First-principles data

Q: What does r²SCAN give for CuNi$_{8}$F$_{24}$ (space group Pmmm)?
A: The crystal density is 4.35 g cm⁻³, the decomposition energy (negative if stable) is 39 meV/atom, the energy of cohesion is 3.85 eV atom⁻¹ and the D(E$_{F}$) is 0.21 per eV per atom.

Q: What does r2SCAN+U give for Cr$_{2}$TiV$_{2}$O$_{10}$ (space group Pm)?
A: The crystal density is 4.08 g cm⁻³ and the decomposition energy (negative if stable) is 17 meV/atom.

Task: estimate the LDA result for NbMo4N3 (space group C2/m).
Answer: crystal density 9.49 g cm⁻³, decomposition energy (negative if stable) 82 meV/atom and D(E$_{F}$) 0.58 per eV per atom

Q: What does r2SCAN+U give for FeV$_{3}$O$_{8}$ (space group P1)?
A: The crystal density is 4.60 g cm⁻³ and the decomposition energy (negative if stable) is 43 meV/atom.